DFT results

- (001)-oriented orthorhombic CsHg₂InSe₄ surface (I222), film thickness 13.8 Å: SOGGA ionization potential 5.64 eV
- tetragonal IrRhIn₂ (P4/mmm): DFT (PBEsol) density of states within about 0.4 eV of the Fermi level 0.439 states/eV per atom
- Ti3Ga2O (P4132): r2SCAN meta-GGA energy of formation -1.34 eV per atom
- In₂PbF₄, neutral lead-on-indium antisite in a sheet, cell size N_atoms = 28: DFT-LDA (remark: doubtful) calculated widest gap near the Fermi level 1.944 eV
- rhombohedral Ge₄S₆SeTe (R3m): PET-OMat-S (machine-learned potential) shear modulus (Hill average) 23.44 GPa, Young's modulus (Hill average) 60.30 GPa, elastic constant C11 77.71 GPa, elastic constant C12 28.59 GPa, elastic constant C13 28.34 GPa, elastic constant C33 99.42 GPa
- ilmenite-type ZnGeO3 (R-3), (10-11) surface, 12.4 Å film: r²SCAN+D3(BJ) ionization potential 7.34 eV
- rhombohedral YInSe₃ (R3m), substitutional sulfur impurity at the selenium site (next to 1 In), substituted fraction x = 1/21: r²SCAN+rVV10+SOC (remark: doubtful: it includes the strain energy of another functional's geometry) substitution energy -0.39 eV
- trigonal InAlAsSb (P3m1), neutral aluminum-on-arsenic antisite, 36 atoms per supercell, pure elements as reference: DFT (PBEsol) (remark: doubtful) defect formation energy 2.41 eV
- triclinic Pt₄NiCuAl₉ (P1), neutral missing aluminum atom (site 5 of 9), cell size N_atoms = 45: r2SCAN meta-GGA mean outward shift of the defect site's first shell of neighbours -0.014 Å, largest shift of a host atom 0.050 Å
- (110)-oriented monoclinic W₄Mo₃ surface (C2/m), film thickness 4.3 Å: HSEsol density of states within about 0.2 eV of the Fermi level 0.726 states/eV per atom
- Mn2CoSn (F-43m), Mo substituting for Mn (next to 4 Co and 4 Mn), 1 in 16: HSE03 density of states within about 0.4 eV of the Fermi level 0.264 states/eV per atom, spin polarisation near the Fermi level -16.75 %, net spin moment of the cell 70.93 μB, largest spin moment on one atom 3.973 μB
- (110)-oriented orthorhombic CoNi₂B surface (Cmcm), film thickness 10.3 Å: HSE06 hybrid DFT (remark: doubtful: it includes the strain energy of another functional's geometry) surface energy 2.43 J/m²